Relaxed structures from a DFT study of interstitial Si near the interface of Si4O5N2 on Si(001)

They can include metastable forms and reference structures, such as a clean host or a free molecule. Learned potentials proposed many of the starting structures, and made any amorphous part.

A periodic cell (H6N22O54Si155, charge +2), relaxed in HSE06:
237
Lattice="11.5491 0 0 0 11.5491 0 -0.5436 -0.5228 28.8671" pbc="T T T"
O 10.915 7.283 0.169
O 3.301 11.321 0.335
O 0.393 11.355 0.319
Si 10.302 11.42 0.515
Si 9.3 3.832 0.577
O 5.156 6.03 0.609
Si 4.94 11.247 0.629
Si 2.199 3.561 0.664
Si 4.575 7.538 0.674
Si 5.188 3.289 0.836
Si 9.472 7.446 1.004
Si 2.275 7.586 1.034
Si 1.845 11.352 1.129
Si 9.564 1.788 1.827
O 5.551 8.076 1.861
Si 5.468 5.241 2.049
Si 1.795 5.525 2.036
Si 9.553 9.58 1.966
Si 5.481 1.457 2.138
Si 1.841 1.828 2.24
Si 9.378 5.514 2.23
Si 5.53 9.667 2.296
Si 1.816 9.426 2.389
Si 7.581 1.722 3.265
Si 11.356 1.864 3.418
Si 7.39 5.607 3.422
Si 11.401 5.562 3.431
Si 7.616 9.657 3.393
Si 3.647 5.567 3.514
Si 11.335 9.459 3.521
Si 3.699 1.727 3.636
Si 3.685 9.574 3.748
Si 7.494 3.651 4.732
Si 7.495 7.615 4.703
Si 7.579 -0.06 4.821
Si 11.351 7.502 4.813
Si 11.359 11.454 4.785
Si 3.697 3.691 4.916
Si 11.375 3.709 4.862
Si 3.694 7.52 4.876
Si 3.638 11.456 5.06
Si 9.402 7.539 6.133
Si 5.656 -0.112 6.226
Si 9.473 -0.097 6.193
Si 1.744 3.692 6.233
Si 5.642 3.68 6.211
Si 9.409 3.707 6.159
Si 1.731 7.542 6.184
Si 5.637 7.564 6.182
Si 1.661 -0.105 6.255
Si 5.643 5.634 7.545
Si 9.412 5.636 7.533
Si 1.704 9.483 7.53
Si 5.612 9.489 7.549
Si 9.438 9.485 7.503
Si 1.718 1.793 7.609
Si 5.621 1.783 7.593
Si 9.447 1.804 7.568
Si 1.74 5.637 7.571
Si 3.673 1.774 8.916
Si 7.532 1.778 8.942
Si 3.693 5.644 8.906
Si 7.526 5.639 8.94
Si 11.348 5.642 8.913
Si 3.642 9.509 8.865
Si 7.534 9.499 8.903
Si 11.351 9.498 8.893
Si 11.358 1.796 8.951
Si 3.655 7.606 10.242
Si -0.181 -0.146 10.296
Si 3.658 -0.148 10.27
Si 7.514 -0.146 10.305
Si -0.182 3.714 10.286
Si 3.671 3.697 10.26
Si 7.515 3.702 10.278
Si -0.18 7.598 10.255
Si 7.522 7.588 10.269
Si 1.753 3.677 11.637
Si 5.586 3.697 11.624
Si 9.437 3.664 11.616
Si 1.739 7.574 11.636
Si 9.458 7.62 11.607
Si 5.574 7.674 11.599
Si 1.76 -0.139 11.662
Si 5.56 -0.143 11.652
Si 9.445 -0.127 11.657
Si 9.476 5.641 12.841
Si 5.519 5.71 12.835
Si 5.557 1.773 13.009
Si 9.432 1.778 13.043
Si 1.745 5.614 12.966
Si 1.813 9.487 13.034
Si 9.427 9.515 13.031
Si 1.73 1.772 13.054
Si 5.609 9.538 13.097
Si 7.501 5.779 14.023
Si -0.225 5.4 14.268
Si 3.684 5.675 14.314
Si -0.157 9.477 14.311
Si -0.205 1.694 14.43
Si 7.476 1.749 14.371
Si 3.663 1.808 14.418
Si 3.699 9.491 14.508
Si 7.555 9.671 14.494
Si 7.328 3.881 15.292
Si -0.112 7.421 15.473
Si 7.463 7.579 15.537
Si 3.624 3.792 15.733
Si -0.213 -0.254 15.818
Si 3.717 -0.088 15.817
Si -0.289 3.586 15.847
Si 3.761 7.504 15.855
Si 7.603 0.018 16.046
Si 9.403 7.038 16.685
Si 9.056 3.871 16.767
Si 5.617 4.433 16.808
Si 1.77 6.737 16.873
Si 1.722 0.167 17.018
H 1.699 1.669 17.038
Si 5.779 6.777 16.956
Si 1.704 4.25 17.053
Si 5.567 -0.026 17.301
N 9.322 5.47 17.434
Si 9.637 -0.022 17.48
Si -0.116 8.637 17.581
O 8.298 2.784 17.794
O 5.372 10.112 18.187
O 1.284 7.769 18.288
N 5.635 1.343 18.427
O 6.033 3.947 18.352
N 9.947 7.744 18.372
O 10.242 1.108 18.532
O 6.332 6.959 18.491
O 9.338 10.268 18.496
Si 6.889 2.59 18.613
O 1.974 3.687 18.565
Si 9.796 6.041 18.949
Si 1.849 -0.065 19.355
O -0.322 5.521 19.453
O 3.427 8.636 19.471
Si 9.316 8.999 19.49
Si 4.437 9.934 19.516
N 3.559 -0.127 19.6
Si 4.541 1.303 19.802
Si 1.87 8.353 19.796
N 1.05 1.459 19.948
Si 7.14 7.02 19.897
Si 10.872 1.307 20.035
Si 1.933 3.005 20.046
N 7.763 8.637 20.026
O 7.406 2.284 20.1
N 8.581 6 20.1
N 1.199 9.94 20.068
N 3.486 2.494 20.578
O 1.44 7.069 20.725
O 7.539 -0.334 20.827
O 10.368 9.027 20.758
O 5.381 9.662 20.792
O 10.615 -0.04 20.877
O 10.164 2.473 20.903
Si 0.487 5.678 20.869
H 6.143 6.714 20.919
O 1.33 4.262 20.98
Si 6.973 9.726 21.096
Si 7.048 1.167 21.242
Si -0.092 10.186 21.213
N 5.369 1.134 21.34
Si 9.05 5.67 21.742
N 10.78 5.886 22.038
H 2.916 0.487 22.085
Si 3.887 1.584 22.091
O 8.649 4.164 22.15
Si 9.259 2.674 22.265
O 8 1.657 22.445
O 8.084 6.712 22.507
O 7.284 9.248 22.607
O 0.56 10.371 22.673
Si 7.21 7.794 23.334
O 5.629 7.407 23.366
O 3.962 2.031 23.646
O 10.157 2.462 23.574
Si 10.967 6.163 23.75
H 1.118 4.593 23.828
O 10.82 7.742 24.096
Si 1.012 10.899 24.187
N 0.855 5.437 24.318
O 3.231 8.084 24.337
O 2.512 -0.049 24.369
H 7.082 4.342 24.367
O 9.611 5.541 24.405
O 0.041 0.561 24.596
Si 4.706 7.499 24.701
Si 3.591 1.04 24.933
N 7.828 7.738 24.918
Si 10.478 1.671 24.953
N 0.885 9.489 25.13
N 7.107 4.948 25.172
Si 8.379 6.078 25.324
O 4.915 0.258 25.426
O 4.608 6.019 25.381
Si 10.915 8.757 25.373
Si 2.203 8.496 25.545
O 9.791 9.907 25.454
O 9.209 0.91 25.601
N 5.378 8.61 25.828
O 11.003 2.78 25.985
Si 1.349 5.538 25.979
Si 7.057 8.828 26.042
N 7.272 10.548 26.032
O 3.043 1.961 26.135
Si 5.737 5.139 26.18
O 1.798 7.07 26.195
Si 8.899 11.012 26.262
O 2.479 4.466 26.398
Si 5.928 -0.089 26.666
O 10.899 7.911 26.738
O 2.963 9.363 26.657
N 5.102 3.671 26.807
N 8.885 6.158 26.935
Si 3.408 3.292 27.027
N 0.004 5.246 27.016
Si 4.455 9.092 27.186
O 6.473 1.293 27.308
Si -0.398 3.608 27.363
O 6.31 6.03 27.419
Si 10.469 6.507 27.437
O 7.466 8.373 27.548
O 9.226 11.019 27.849
Si 6.075 2.746 27.942
Si 7.641 6.791 27.945
N 5.096 10.531 27.888
O 0.718 2.833 28.218
O 4.376 7.889 28.24
O 9.88 3.586 28.322
O 7.428 3.425 28.499
H 1.215 7.296 28.543
N 3.188 2.994 28.737

A periodic cell (H6N22O54Si155, charge +1, net moment 1 μB), relaxed in HSE06:
237
Lattice="11.5491 0 0 0 11.5491 0 -0.5436 -0.5228 28.8671" pbc="T T T"
O 10.917 7.283 0.158
O 3.303 11.318 0.339
O 0.394 11.35 0.321
Si 10.303 11.419 0.508
Si 9.3 3.833 0.574
O 5.161 6.031 0.613
Si 4.943 11.247 0.627
Si 2.192 3.567 0.663
Si 4.579 7.537 0.674
Si 5.182 3.293 0.834
Si 9.476 7.444 0.995
Si 2.278 7.582 1.032
Si 1.846 11.35 1.13
Si 9.566 1.785 1.823
O 5.55 8.073 1.866
Si 1.796 5.524 2.04
Si 9.557 9.574 1.962
Si 5.481 1.458 2.134
Si 5.472 5.239 2.051
Si 1.842 1.828 2.236
Si 9.383 5.514 2.226
Si 5.533 9.665 2.297
Si 1.819 9.421 2.387
Si 7.583 1.716 3.261
Si 11.357 1.855 3.416
Si 7.397 5.601 3.421
Si 11.403 5.557 3.432
Si 7.621 9.649 3.39
Si 3.65 5.561 3.516
Si 11.338 9.451 3.518
Si 3.7 1.721 3.634
Si 3.688 9.566 3.747
Si 7.501 3.643 4.73
Si 7.502 7.607 4.704
Si 7.584 -0.069 4.818
Si 11.356 7.494 4.814
Si 11.364 11.444 4.783
Si 3.703 3.683 4.916
Si 11.379 3.7 4.858
Si 3.7 7.512 4.878
Si 3.641 11.448 5.056
Si 9.408 7.527 6.136
Si 9.479 -0.109 6.191
Si 1.747 3.68 6.23
Si 5.65 3.667 6.21
Si 9.416 3.695 6.159
Si 1.736 7.528 6.186
Si 5.644 7.551 6.183
Si 5.659 11.423 6.221
Si 1.667 11.431 6.254
Si 5.653 5.618 7.547
Si 9.421 5.622 7.535
Si 1.713 9.469 7.531
Si 5.62 9.476 7.547
Si 9.447 9.474 7.505
Si 1.723 1.781 7.605
Si 5.628 1.767 7.589
Si 9.456 1.791 7.566
Si 1.746 5.621 7.573
Si 3.678 1.76 8.909
Si 7.539 1.754 8.936
Si 3.701 5.621 8.907
Si 7.537 5.622 8.943
Si 11.355 5.624 8.919
Si 3.652 9.488 8.865
Si 7.541 9.486 8.902
Si 11.362 9.483 8.895
Si 11.367 1.777 8.951
Si 3.666 7.579 10.241
Si -0.165 -0.164 10.299
Si 3.669 -0.162 10.257
Si 7.53 -0.165 10.309
Si -0.174 3.691 10.289
Si 3.678 3.677 10.266
Si 7.52 3.674 10.269
Si -0.167 7.583 10.258
Si 7.534 7.575 10.268
Si 5.567 -0.157 11.639
Si 9.438 3.618 11.606
Si 1.758 3.656 11.648
Si 5.6 3.666 11.625
Si 1.752 7.557 11.64
Si 5.587 7.649 11.596
Si 9.469 7.609 11.608
Si 1.782 -0.159 11.659
Si 9.466 -0.157 11.666
Si 9.467 5.606 12.798
Si 5.503 5.681 12.829
Si 5.571 1.744 13.015
Si 1.76 5.598 12.97
Si 1.84 9.472 13.034
Si 1.758 1.745 13.06
Si 9.45 1.742 13.058
Si 5.61 9.523 13.073
Si 9.457 9.493 13.057
Si 7.507 5.735 14.022
Si 11.277 5.394 14.279
Si 3.692 5.668 14.314
Si -0.113 9.453 14.338
Si -0.173 1.66 14.437
Si 7.487 1.678 14.384
Si 3.686 1.801 14.437
Si 3.725 9.47 14.512
Si 7.544 9.656 14.466
Si 7.377 3.817 15.298
Si -0.041 7.418 15.515
Si 7.522 7.593 15.553
Si 3.641 3.801 15.738
Si -0.192 -0.279 15.842
Si 3.733 -0.104 15.825
Si -0.243 3.536 15.864
Si 9.424 6.152 15.924
Si 3.767 7.478 15.85
Si 7.62 -0.055 16.09
Si 9.082 3.667 16.826
Si 5.66 4.437 16.792
Si 9.653 8.449 16.81
Si 1.744 0.184 17.029
H 1.709 1.684 16.998
Si 5.813 6.792 16.954
Si 1.736 6.865 16.955
Si 1.734 4.353 17.059
Si 5.555 -0.046 17.345
N 9.284 5.304 17.422
Si 9.674 -0.067 17.532
O 8.243 2.605 17.79
O 1.394 7.847 18.225
O 6.061 3.944 18.335
O 5.335 10.121 18.252
N 9.747 7.809 18.43
O 10.276 1.128 18.53
N 5.597 1.338 18.459
O 2.004 3.703 18.537
O 6.32 7.034 18.487
Si 6.848 2.558 18.641
O 9.406 10.346 18.679
Si 9.701 6.144 18.844
Si 1.819 -0.033 19.37
O 11.134 5.601 19.387
N 3.525 -0.089 19.645
O 3.398 8.688 19.58
Si 9.338 9.011 19.597
Si 4.397 9.963 19.593
Si 1.795 8.398 19.694
Si 4.5 1.33 19.836
Si 7.125 7.09 19.903
N 1.035 1.51 19.95
Si 1.906 3.058 20.029
N 1.148 10.004 20.042
Si 10.863 1.336 20.053
O 7.352 2.324 20.142
N 8.521 6.019 20.065
N 7.747 8.698 20.11
N 3.458 2.551 20.595
O 1.353 7.139 20.682
Si 0.419 5.756 20.781
O 7.513 -0.28 20.909
O 10.623 0.02 20.947
O 10.119 2.504 20.895
O 1.271 4.331 20.912
H 6.105 6.777 20.904
O 10.352 9.061 20.891
O 5.359 9.736 20.866
Si 6.95 9.776 21.162
Si -0.087 10.225 21.229
Si 7.004 1.216 21.296
N 5.324 1.179 21.38
Si 9.018 5.697 21.686
N 10.742 5.913 22.002
H 2.845 0.572 22.116
Si 3.841 1.645 22.111
O 8.63 4.202 22.159
Si 9.235 2.712 22.267
O 7.958 1.724 22.491
O 8.077 6.736 22.503
O 7.252 9.291 22.68
O 0.596 10.398 22.685
Si 7.205 7.807 23.335
O 5.626 7.4 23.375
O 10.151 2.474 23.567
O 3.937 2.072 23.677
H 1.207 4.702 23.737
Si 10.95 6.178 23.706
O 10.808 7.756 24.079
Si 1.02 10.91 24.191
N 0.839 5.457 24.297
O 3.227 8.087 24.346
O 2.519 -0.043 24.399
H 7.069 4.366 24.35
O 9.62 5.554 24.415
O 0.045 0.572 24.61
Si 4.702 7.503 24.702
Si 3.588 1.056 24.945
Si 10.474 1.679 24.939
N 7.822 7.738 24.925
N 0.882 9.496 25.138
N 7.106 4.949 25.172
Si 8.378 6.083 25.316
O 4.921 0.28 25.43
O 4.603 6.025 25.391
Si 10.91 8.76 25.356
Si 2.195 8.497 25.549
O 9.787 9.912 25.45
O 9.205 0.916 25.593
N 5.375 8.615 25.831
O 10.995 2.78 25.985
Si 1.336 5.542 25.953
Si 7.056 8.83 26.042
N 7.271 10.552 26.04
O 3.041 1.957 26.164
Si 5.737 5.144 26.178
O 1.792 7.069 26.2
Si 8.899 11.018 26.253
O 2.469 4.468 26.382
Si 5.928 -0.082 26.666
O 10.889 7.912 26.724
O 2.957 9.357 26.67
N 5.097 3.679 26.809
N 8.878 6.156 26.933
Si 3.401 3.304 27.026
N -0.002 5.248 27.001
Si 4.453 9.094 27.185
O 6.474 1.296 27.32
Si -0.404 3.613 27.354
O 6.306 6.029 27.424
Si 10.464 6.509 27.422
O 7.46 8.376 27.552
O 9.23 11.025 27.844
Si 6.069 2.751 27.942
Si 7.638 6.793 27.94
N 5.093 10.535 27.888
O 0.711 2.844 28.22
O 4.383 7.896 28.249
O 9.876 3.589 28.318
O 7.421 3.428 28.508
H 1.217 7.288 28.541
N 3.183 3.011 28.741

A periodic cell (H6N22O54Si155, charge +1, net moment 1 μB), relaxed in HSE06:
237
Lattice="11.5491 0 0 0 11.5491 0 -0.5436 -0.5228 28.8671" pbc="T T T"
O 10.915 7.282 0.171
O 3.299 11.322 0.342
O 0.391 11.355 0.326
Si 10.3 11.418 0.52
Si 9.3 3.832 0.571
O 5.146 6.031 0.61
Si 4.939 11.249 0.63
Si 2.197 3.564 0.667
Si 4.571 7.54 0.676
Si 5.182 3.288 0.832
Si 9.473 7.446 1.005
Si 2.272 7.587 1.038
Si 1.844 11.353 1.134
Si 9.564 1.789 1.826
O 5.548 8.073 1.864
Si 5.464 5.239 2.046
Si 1.796 5.525 2.04
Si 9.555 9.577 1.97
Si 5.479 1.458 2.137
Si 1.842 1.83 2.243
Si 9.381 5.512 2.227
Si 5.529 9.666 2.296
Si 1.815 9.425 2.392
Si 7.579 1.721 3.26
Si 11.355 1.863 3.419
Si 7.39 5.604 3.414
Si 11.401 5.559 3.432
Si 7.616 9.654 3.389
Si 3.648 5.566 3.517
Si 11.335 9.457 3.524
Si 3.699 1.727 3.638
Si 3.686 9.573 3.748
Si 7.491 3.65 4.727
Si 7.496 7.611 4.697
Si 7.579 -0.062 4.814
Si 11.352 7.498 4.814
Si 11.36 11.453 4.785
Si 3.699 3.69 4.918
Si 11.375 3.706 4.864
Si 3.696 7.519 4.877
Si 3.639 11.453 5.059
Si 9.4 7.535 6.129
Si 9.471 -0.099 6.188
Si 1.745 3.688 6.235
Si 5.645 3.677 6.213
Si 9.403 3.705 6.153
Si 1.732 7.537 6.184
Si 5.641 7.56 6.179
Si 5.659 11.432 6.219
Si 1.662 -0.108 6.253
Si 5.648 5.633 7.545
Si 9.408 5.632 7.528
Si 1.703 9.479 7.527
Si 5.618 9.486 7.544
Si 9.436 9.482 7.497
Si 1.719 1.788 7.609
Si 5.626 1.774 7.588
Si 9.443 1.803 7.56
Si 1.741 5.633 7.573
Si 3.679 1.764 8.91
Si 7.532 1.771 8.941
Si 11.352 1.797 8.941
Si 3.699 5.639 8.904
Si 7.529 5.639 8.944
Si 11.342 5.634 8.906
Si 3.646 9.503 8.854
Si 7.535 9.496 8.902
Si 11.347 9.493 8.886
Si 3.656 7.605 10.235
Si 11.352 7.589 10.243
Si 3.659 -0.161 10.264
Si 7.527 -0.154 10.309
Si 11.351 -0.145 10.278
Si -0.182 3.708 10.282
Si 3.685 3.687 10.251
Si 7.522 3.695 10.271
Si 7.532 7.592 10.275
Si 1.743 -0.137 11.631
Si 5.563 -0.142 11.645
Si 1.768 3.677 11.616
Si 5.596 3.696 11.62
Si 9.436 3.66 11.611
Si 1.728 7.553 11.605
Si 9.46 7.618 11.625
Si 5.575 7.662 11.596
Si 9.453 -0.145 11.675
Si 9.483 5.629 12.838
Si 5.541 5.705 12.842
Si 1.739 5.605 12.946
Si 1.729 1.77 13.028
Si 5.578 1.768 13.006
Si 9.437 1.772 13.04
Si 1.751 9.479 12.978
Si 5.686 9.536 13.087
Si 9.459 9.506 13.07
Si 7.518 5.781 14.034
Si -0.213 5.457 14.253
Si 3.682 5.68 14.283
Si -0.191 1.735 14.416
Si 7.487 1.73 14.383
Si 3.666 1.837 14.384
Si -0.131 9.437 14.406
Si 3.684 9.481 14.376
Si 7.585 9.632 14.536
Si 7.346 3.868 15.283
Si -0.106 7.378 15.545
Si 7.559 7.543 15.586
Si 3.622 3.814 15.733
Si -0.176 -0.196 15.796
Si 3.761 -0.042 15.828
Si -0.273 3.623 15.821
Si 3.785 7.425 15.927
Si 7.638 -0.005 16.064
Si 2.337 9.392 16.363
Si 9.07 3.864 16.763
Si 5.638 4.434 16.792
Si 9.504 7.073 16.794
Si 1.731 0.305 17.046
H 1.71 1.809 16.996
Si 1.666 6.767 16.971
Si 5.848 6.78 16.973
Si 1.709 4.295 17.062
Si 5.607 -0.05 17.342
N 9.316 5.424 17.435
Si 9.697 -0.035 17.491
O 8.3 2.754 17.773
O 5.374 10.104 18.219
O 6.034 3.932 18.333
O 1.404 7.66 18.327
N 5.653 1.336 18.438
N 9.777 7.633 18.421
O 9.488 10.226 18.448
O 10.26 1.115 18.543
O 6.328 6.957 18.522
Si 6.905 2.589 18.613
O 1.989 3.691 18.561
Si 9.721 6.012 18.975
Si 1.856 -0.056 19.379
Si 9.397 8.938 19.429
O 11.155 5.465 19.489
N 3.569 -0.118 19.607
O 3.432 8.645 19.588
Si 4.436 9.925 19.564
Si 1.832 8.331 19.738
Si 4.546 1.309 19.807
Si 7.166 7.062 19.915
N 1.054 1.478 19.965
N 7.814 8.67 20.023
N 1.2 9.967 20.031
Si 10.877 1.31 20.055
O 7.408 2.305 20.109
Si 1.931 3.031 20.051
N 8.506 5.927 20.146
N 3.49 2.508 20.579
O 7.564 -0.308 20.825
O 1.372 7.101 20.767
O 10.394 9.016 20.754
O 5.423 9.701 20.816
O 10.625 -0.031 20.902
O 10.152 2.474 20.917
Si 0.454 5.7 20.86
H 6.151 6.841 20.946
O 1.333 4.287 20.982
Si 7.024 9.739 21.088
Si 7.053 1.178 21.245
Si -0.079 10.176 21.181
N 5.373 1.149 21.347
Si 9.021 5.642 21.76
H 2.918 0.502 22.089
Si 3.889 1.599 22.088
N 10.752 5.866 22.055
O 8.635 4.146 22.224
Si 9.256 2.663 22.284
O 7.993 1.653 22.464
O 8.087 6.689 22.565
O 7.317 9.258 22.613
O 0.575 10.36 22.658
Si 7.221 7.808 23.335
O 5.634 7.429 23.377
O 10.169 2.437 23.582
O 3.958 2.037 23.651
Si 10.956 6.162 23.747
H 1.212 4.689 23.771
O 10.797 7.742 24.098
Si 1.016 10.882 24.163
N 0.853 5.454 24.325
O 3.229 8.082 24.349
O 2.514 -0.057 24.369
H 7.079 4.364 24.364
O 9.63 5.536 24.458
O 0.046 0.537 24.607
Si 4.708 7.508 24.704
Si 3.586 1.038 24.926
N 7.824 7.746 24.934
Si 10.492 1.654 24.956
N 0.883 9.479 25.126
N 7.109 4.95 25.185
Si 8.378 6.088 25.331
O 4.912 0.262 25.429
O 4.61 6.026 25.387
Si 10.911 8.752 25.368
O 9.789 9.903 25.469
O 9.219 0.909 25.62
Si 2.198 8.491 25.551
N 5.373 8.618 25.838
O 11.023 2.763 25.99
Si 1.345 5.541 25.977
N 7.27 10.552 26.043
O 3.042 1.957 26.137
Si 7.053 8.831 26.051
Si 5.737 5.145 26.184
O 1.806 7.068 26.22
Si 8.899 11.01 26.268
O 2.474 4.465 26.401
Si 5.925 -0.085 26.666
O 10.899 7.908 26.739
O 2.954 9.366 26.666
N 5.097 3.676 26.809
N 8.874 6.165 26.949
Si 3.404 3.29 27.022
N -0.001 5.245 27.016
Si 4.448 9.098 27.188
O 6.471 1.297 27.312
Si -0.4 3.605 27.357
O 6.302 6.031 27.432
Si 10.463 6.507 27.436
O 7.451 8.38 27.564
Si 6.069 2.749 27.941
N 5.09 10.538 27.891
O 9.219 11.014 27.86
Si 7.632 6.798 27.953
O 0.706 2.837 28.233
O 9.867 3.577 28.304
O 4.371 7.9 28.25
O 7.417 3.428 28.511
H 1.211 7.296 28.548
N 3.183 2.993 28.735

A periodic cell (H6N22O54Si155), relaxed in HSE06:
237
Lattice="11.5491 0 0 0 11.5491 0 -0.5436 -0.5228 28.8671" pbc="T T T"
O 10.92 7.284 0.158
O 3.304 11.32 0.339
O 0.396 11.352 0.317
Si 10.305 11.421 0.509
Si 9.302 3.833 0.572
O 5.158 6.032 0.611
Si 4.944 11.25 0.63
Si 2.192 3.569 0.662
Si 4.578 7.539 0.675
Si 5.182 3.295 0.835
Si 9.48 7.446 0.998
Si 2.278 7.583 1.034
Si 1.847 11.351 1.131
Si 9.568 1.787 1.821
O 5.558 8.075 1.859
Si 1.798 5.524 2.041
Si 9.56 9.576 1.962
Si 5.483 1.46 2.134
Si 5.473 5.241 2.051
Si 1.843 1.83 2.235
Si 9.385 5.514 2.225
Si 5.537 9.666 2.297
Si 1.82 9.422 2.387
Si 7.586 1.718 3.26
Si 11.359 1.857 3.415
Si 7.399 5.601 3.42
Si 11.404 5.557 3.433
Si 7.625 9.649 3.39
Si 3.652 5.561 3.517
Si 11.341 9.452 3.519
Si 3.701 1.723 3.633
Si 3.691 9.565 3.745
Si 7.504 3.644 4.731
Si 7.506 7.606 4.704
Si 7.59 -0.068 4.815
Si 11.358 7.494 4.816
Si 11.367 11.446 4.782
Si 3.706 3.683 4.918
Si 11.381 3.701 4.86
Si 3.702 7.512 4.879
Si 3.644 11.448 5.053
Si 9.411 7.527 6.139
Si 9.483 -0.108 6.191
Si 1.749 3.681 6.231
Si 5.654 3.667 6.211
Si 9.419 3.696 6.162
Si 1.738 7.529 6.187
Si 5.648 7.55 6.183
Si 1.67 11.432 6.25
Si 5.665 11.422 6.213
Si 5.657 5.619 7.547
Si 9.425 5.623 7.54
Si 1.716 9.472 7.528
Si 5.627 9.479 7.542
Si 9.452 9.476 7.507
Si 1.726 1.779 7.603
Si 5.635 1.762 7.583
Si 9.461 1.79 7.569
Si 1.749 5.621 7.575
Si 3.685 1.757 8.899
Si 7.542 1.753 8.936
Si 3.706 5.621 8.906
Si 7.54 5.622 8.947
Si 11.36 5.625 8.925
Si 3.659 9.492 8.855
Si 7.545 9.487 8.903
Si 11.367 9.483 8.897
Si 11.372 1.778 8.954
Si 3.674 7.587 10.23
Si -0.163 -0.163 10.304
Si 3.672 -0.162 10.251
Si 7.535 -0.164 10.312
Si -0.165 3.69 10.293
Si 3.685 3.668 10.255
Si 7.523 3.67 10.27
Si -0.158 7.585 10.263
Si 7.538 7.578 10.269
Si 5.567 -0.159 11.636
Si 9.441 3.627 11.605
Si 1.778 3.664 11.638
Si 5.599 3.669 11.62
Si 1.77 7.553 11.632
Si 5.588 7.647 11.591
Si 9.473 7.601 11.608
Si 1.788 -0.158 11.659
Si 9.468 -0.157 11.675
Si 9.481 5.605 12.806
Si 5.528 5.681 12.829
Si 5.571 1.744 13.009
Si 1.766 5.599 12.962
Si 1.841 9.469 13.029
Si 9.45 1.749 13.061
Si 1.759 1.753 13.053
Si 5.616 9.52 13.07
Si 9.459 9.488 13.063
Si 7.522 5.738 14.033
Si -0.25 5.421 14.267
Si 3.704 5.671 14.287
Si -0.106 9.449 14.344
Si -0.168 1.677 14.438
Si 7.481 1.677 14.386
Si 3.686 1.808 14.434
Si 3.728 9.463 14.506
Si 7.542 9.644 14.474
Si 7.375 3.813 15.293
Si -0.052 7.418 15.518
Si 7.542 7.584 15.563
Si 3.639 3.815 15.729
Si -0.195 -0.272 15.827
Si 3.734 -0.107 15.816
Si -0.245 3.571 15.833
Si 3.773 7.468 15.842
Si 9.415 6.038 15.912
Si 7.622 -0.064 16.083
Si 9.073 3.656 16.832
Si 5.66 4.437 16.785
Si 9.637 8.374 16.785
Si 1.733 6.876 16.938
Si 1.742 0.183 17.018
H 1.72 1.683 17.005
Si 1.724 4.363 17.043
Si 5.821 6.794 16.95
Si 5.556 -0.054 17.339
Si 9.674 -0.091 17.52
N 9.249 5.276 17.473
O 8.231 2.576 17.789
O 1.407 7.84 18.231
O 6.05 3.936 18.332
O 5.327 10.118 18.257
N 9.731 7.794 18.439
O 10.278 1.114 18.521
N 5.592 1.328 18.462
O 1.994 3.713 18.53
O 6.301 7.028 18.5
Si 6.839 2.553 18.635
O 9.401 10.353 18.695
Si 9.68 6.133 18.857
Si 1.812 -0.034 19.358
O 11.119 5.598 19.403
O 3.396 8.687 19.604
Si 9.334 9.005 19.586
Si 4.392 9.964 19.598
N 3.516 -0.09 19.654
Si 1.792 8.395 19.695
Si 4.494 1.327 19.83
N 1.03 1.512 19.944
Si 7.115 7.094 19.906
Si 10.856 1.332 20.04
Si 1.899 3.062 20.016
N 1.142 10.003 20.04
O 7.334 2.333 20.146
N 8.507 6.023 20.091
N 7.742 8.7 20.114
N 3.451 2.553 20.588
O 1.346 7.141 20.693
Si 0.414 5.756 20.782
O 7.508 -0.274 20.917
O 10.107 2.5 20.886
O 1.27 4.332 20.915
H 6.103 6.795 20.921
O 10.344 9.062 20.892
O 5.356 9.742 20.873
O 10.625 0.027 20.956
Si 6.949 9.779 21.16
Si -0.094 10.223 21.221
Si 6.993 1.221 21.294
N 5.313 1.178 21.383
Si 9.014 5.697 21.696
N 10.74 5.91 22.013
H 2.824 0.586 22.119
Si 3.828 1.651 22.102
O 8.633 4.201 22.176
Si 9.23 2.708 22.259
O 7.948 1.728 22.492
O 8.08 6.726 22.537
O 7.251 9.293 22.683
O 0.59 10.391 22.684
Si 7.205 7.812 23.339
O 5.625 7.402 23.383
O 10.15 2.464 23.559
O 3.928 2.075 23.673
H 1.251 4.75 23.715
Si 10.949 6.178 23.709
O 10.802 7.757 24.083
Si 1.017 10.907 24.184
H 7.069 4.377 24.349
N 0.841 5.462 24.301
O 2.517 -0.046 24.4
O 9.629 5.553 24.437
O 3.225 8.088 24.352
O 0.046 0.568 24.613
Si 4.702 7.507 24.706
Si 3.585 1.059 24.938
Si 10.474 1.677 24.932
N 7.82 7.744 24.933
N 0.88 9.496 25.139
N 7.107 4.954 25.176
Si 8.379 6.09 25.319
O 4.919 0.284 25.428
O 4.603 6.029 25.397
Si 10.908 8.761 25.355
O 9.785 9.913 25.453
O 9.206 0.918 25.595
Si 2.192 8.499 25.552
N 5.373 8.621 25.834
O 10.995 2.779 25.98
Si 1.337 5.544 25.954
Si 7.053 8.834 26.047
N 7.269 10.556 26.042
O 3.042 1.959 26.162
Si 5.739 5.148 26.181
O 1.796 7.071 26.209
Si 8.899 11.021 26.254
O 2.47 4.471 26.384
Si 5.925 -0.078 26.665
O 10.889 7.915 26.726
O 2.954 9.362 26.671
N 5.097 3.682 26.809
N 8.875 6.162 26.939
Si 3.401 3.304 27.026
N -0.004 5.25 26.998
Si 4.45 9.099 27.188
O 6.472 1.3 27.317
Si -0.404 3.613 27.348
O 6.306 6.032 27.429
Si 10.463 6.511 27.422
O 7.454 8.381 27.559
O 9.231 11.027 27.845
Si 6.068 2.754 27.943
Si 7.637 6.798 27.947
N 5.091 10.54 27.888
O 0.712 2.847 28.215
O 4.378 7.898 28.247
O 9.875 3.587 28.31
O 7.422 3.429 28.506
H 1.22 7.285 28.541
N 3.183 3.011 28.738
